Computed values

## bare Mo(110) as against amorphous TiO2 with 4.1 × 10¹⁴ OH/cm², initial uptake of MoOCl4 with no inhibitor, precursor partial pressure 10 Pa
transition-state theory on rev-vdW-DF2//r²SCAN+rVV10 (no better than guessing on published processes) results
remark: this method missed its lab check on sticking probabilities; first steps on ideal surfaces, not a film's selectivity; one patch of a glass that a learned potential made; this approach missed its lab check on selectivity; uptake on Mo(110) may be too high
log10 of the uptake rate on Mo(110) over that on TiO2 (250 °C): 0.9
log10 of the uptake rate on Mo(110) over that on TiO2 (400 °C): 1.8
log10 of the uptake rate on Mo(110) over that on TiO2 (550 °C): 2.3